First-principles data

Task: estimate the LDA result for the (11-20) surface of InAl3P3Sb [R3m] (10.1 Å film).
Answer: VBM depth below vacuum 5.2 eV

Task: estimate the PBEsol+D3 result for an ultrathin sheet of Ga2SeTe [Pnma, #62] (1-layer-thick film).
Answer: VBM depth below vacuum 5.6 eV

Q: What does PBEsol give for the (001) F2O4Pb2S surface [C2/c, #15] (8.2 Å thick film)?
A: The VBM depth below vacuum is 6.0 eV.

Task: estimate the PBEsol result for the (010) In2N4ScY surface [P2_1/m, #11] (6.6 Å thick film).
Answer: VBM depth below vacuum 4.2 eV

Q: What does optB88-vdW give for the (010) As4Ga4InN surface [Cm, #8] (3.9 Å thick film)?
A: The VBM depth below vacuum is 5.5 eV.

Task: estimate the r2SCAN result for the (100) surface of InGa3Al2N6 [C2] (14.4 Å film).
Answer: VBM depth below vacuum 5.9 eV

Q: What does HLE17 give for the (010) surface of GaAlBAs3 [Cm] (3.8 Å film)?
A: The VBM depth below vacuum is 6.6 eV.

Q: What does rVV10 give for an ultrathin sheet of NiO2 [P6_3mc, #186] (3-layer-thick film)?
A: The VBM depth below vacuum is 8.1 eV.

Q: What does r2SCAN give for the (010) Fr2Te3Zn2 surface [C2/m, #12] (6.7 Å thick film) (remark: doubtful: the cell's symmetry or starting geometry may have kept it from a lower structure)?
A: The VBM depth below vacuum is 4.1 eV.

Task: estimate the r2SCAN result for the (100) ClHgTl surface [P4/nmm, #129] (4.4 Å thick film).
Answer: VBM depth below vacuum 6.0 eV

Q: What does r²SCAN+D3(BJ) give for an ultrathin sheet of At3La [Cmcm, #63] (1-layer-thick film)?
A: The VBM depth below vacuum is 5.7 eV.

Q: What does HSE06 give for the (11-20) Al2Ga2N3P surface [R3m, #160] (4.9 Å thick film)?
A: The VBM depth below vacuum is 5.3 eV.

Task: estimate the HSE06+D3 result for an ultrathin sheet of Hf2PtSe3Te3 [Cm, #8] (2-layer-thick film) (remark: doubtful: the cells may differ in a second way, such as a distortion that only some of them made, so their differences needn't come from the stated change).
Answer: VBM depth below vacuum 5.1 eV

Q: What does HSE06 give for an ultrathin sheet of gamma-Cl2Pd (2-layer-thick film)?
A: The VBM depth below vacuum is 7.6 eV.

Task: estimate the v2-sregTM result for the (001) alpha-cristobalite BeF2 surface [P4_12_12, #92] (9.9 Å thick film).
Answer: VBM depth below vacuum 9.5 eV

Q: What does r2SCAN give for the (311) surface of Mg2Si [Fm-3m] (17.2 Å film)?
A: The VBM depth below vacuum is 3.8 eV.

Q: What does HSEsol give for an ultrathin sheet of MnO8Pt3 [R-3m, #166] (1-layer-thick film) (remark: not the ground state)?
A: The VBM depth below vacuum is 8.5 eV.

Task: estimate the HSE06 result for substitutional phosphorus on the tellurium site in a sheet of MoSeTe (1 out of 12) (remark: doubtful).
Answer: VBM depth below vacuum 5.4 eV

Q: What does r²SCAN+rVV10 give for an ultrathin sheet of FeGeOSe [Pca2_1, #29] (1-layer-thick film) (remark: not the ground state)?
A: The VBM depth below vacuum is 4.7 eV.

Q: What does HSE06 give for the (100) surface of EuHfS3 [Pnma] (14.1 Å film)?
A: The VBM depth below vacuum is 5.3 eV.

Task: estimate the r²SCAN+D3(BJ) result for the (11-20) surface of ZnInPS [R3m] (8.0 Å film).
Answer: VBM depth below vacuum 5.8 eV

Task: estimate the r2SCAN result for the (11-20) Cl2INa surface [P6_3/mmc, #194] (10.9 Å thick film).
Answer: VBM depth below vacuum 6.0 eV

Task: estimate the PBEsol result for a neutral missing gallium atom (site 5 of 8) in a sheet of Ga4SSeTe2 (32-atom supercell) (remark: doubtful).
Answer: VBM depth below vacuum 5.3 eV

Task: estimate the MS-PBEl result for the (11-20) BeHSbSr surface [P3m1, #156] (8.4 Å thick film).
Answer: VBM depth below vacuum 4.3 eV